crystal	case	theory	remark	result
α-quartz SiO₂	defect pair of a B-on-Si substitution and a H interstitial (B_Si–Hᵢ), μ_tot(q = +1) = 1 μB, μ_tot(q = 0) = 0 μB	HSE06	from an extrapolated curve; such values missed their lab check	Franck–Condon relaxation energy in charge state +1 after a vertical transition from charge state 0 1.22 eV
clean α-Al₂O₃(0001)	C atom (in C2H6N; bonded to 3 H and N; one of 2 alike) of reacted SiMe2(NMe2)2 (split into C4H12NSi (on Al and O) and C2H6N (on Al)), at a coverage of 0.73/nm²	r²SCAN on r²SCAN+rVV10 geometries	other products may be lower	ground-state partial charge on C from Bader analysis 0.36 e; Bader charge on core-ionised C, counting the hole's positive charge -0.76 e; number of electrons gained by the adsorbate on core-hole formation from Bader analysis, which overestimates the charge transfer 0.09
CH₃CNHCH₂ adsorbed on the Ru(10-15) surface	-	optB88-vdW//rev-vdW-DF2	the same calculation in rev-vdW-DF2 missed its lab check	formation energy taking CH₄(g), NH₃(g) and H₂(g) as reference states 1.81 eV
reaction Ir(EtCp)(chd)(g) + 29/2 O2(g) → Ir(s) + 13 CO2(g) + 11/2 H2(g) + 3 H2O(g)	chd: 1,3-cyclohexadiene	RPBE//rev-vdW-DF2	this method missed its lab check, putting depositions too far uphill	electronic energy change of the reaction, ΔE -58.09 eV; ΔrG at 200 °C, pi = 1 bar for every gas -62.06 eV; ΔrG at 300 °C, pi = 1 bar for every gas -62.75 eV; ΔrG at 400 °C, pi = 1 bar for every gas -63.48 eV
amorphous WO3 with 4.1 OH per nm² (a model of tungsten's native oxide)	reaction O-H* + RuO4 → O* and (RuO4·H)*, 1.46 nm² cell	r²SCAN+rVV10	one patch of a glass that a learned potential made	Bader partial charge on the reacting H atom in the transition-state structure 0.65 e
the gas-phase reaction cyclo[C(CHCH3)CHCHCHCH] → cyclo[C(CCH2)CHCHCHCH] + H2	-	r²SCAN-D4//PBE0-D3(BJ)	not checked against measurements	reaction enthalpy at 298 K 169.4 kJ/mol
amorphous In-Ga-Zn oxide (In:Ga:Zn = 2:1:1)	In atom (with a share of the trapped electrons; neighbours O at 2.10, 2.18, 2.35 and 2.52 Å; nearest metal Ga at 2.77 Å; 2.86 Å from the defect) at interstitial H (charge -1; as a hydroxyl; nearest metals Ga at 2.4 Å, Zn at 2.6 Å, Ga at 2.6 Å, Ga at 2.6 Å and In at 2.9 Å)	r2SCAN	a learned potential made the glass; the structure isn't a minimum in HSE06; metals trap two of the electrons, and in HSE06 such forms are almost never as stable as charge +1; includes a lasting rearrangement of the glass	change in atomic-sphere s occupancy Δns (same atom, with the defect minus without) 0.15
gas-phase dissociation AlMe3(OH2) → AlMe2(OH2) + CH3	-	CCSD(T)//ωB97X-D3(BJ)	not checked against measurements	D_0 3.67 eV
clean (-111)-oriented monoclinic ZrO₂ surface	Cl atom (in Cl3Hf; bonded to Hf, and to Zr of the surface; Cl-Hf 2.52 Å, Cl-surface Zr 2.73 Å) of the adsorbed product of the step HfCl4 → HfCl3* + Cl*, at a coverage of 0.75/nm²	r²SCAN+rVV10	the product may have lower forms	height above the topmost non-hydrogen atom of the adsorbate-free surface 1.6 Å
reaction of Mo(CO)₆ gas with 6 N₂O gas to form solid molybdenum, 6 CO₂(g) and 6 N₂(g)	-	RPBE//rev-vdW-DF2	this method missed its lab check, putting depositions too far uphill	electronic energy change of the reaction, ΔE -16.18 eV; ΔrG at 200 °C, pi = 1 bar for every gas -19.43 eV; ΔrG at 300 °C, pi = 1 bar for every gas -20.06 eV; ΔrG at 400 °C, pi = 1 bar for every gas -20.70 eV
pristine β-Si₃N₄(0001)	surface Si atom (bonded to 3 N, and to O of the adsorbate; 0.2 Å below the adsorbate-free surface's top heavy atom) beside reacted EtOH (split into C2H5O (on Si) and H (on N)), at a coverage of 0.67/nm²	r²SCAN ΔSCF on r²SCAN+rVV10 geometries	its lab check passed, but had no case like this; the surface is metastable, as it has a lower form; other products may be lower	silicon 2p3/2 ionisation energy referred to the adsorbate-free surface's vacuum level after calibration against a single measured line 107.26 eV; EB(Si 2p3/2) − EB(substrate Si 2p3/2) 0.45 eV; ΔBE_initial(Si 2p3/2) vs. substrate peak 0.16 eV; final-state contribution to the Si 2p3/2 core-level shift relative to the substrate peak 0.29 eV
a-Hf₂Si₂O₅N₂	reaction Hf-N + H2O → Hf-OH + H-N of one molecule with one Hf-N bond, lowest of all such bonds tested	r²SCAN+rVV10	barely checked against measurements; a learned potential made the glass; probably about 0.2 eV too low, to judge by coupled cluster on molecules; the search is unsure in glasses with a metal; the attacked bond doesn't fully break	ETS (vs. free gas + empty glass) -0.72 eV